Computed values

Within HSE06, SrTe2 [C2/c] is found to have a d_avg (Te site to first-shell neighbours) of 2.825 angstrom.
NaTe [C2/m] was studied in HSE06, where its d_avg (Te site to first-shell neighbours) equals 2.774 angstrom.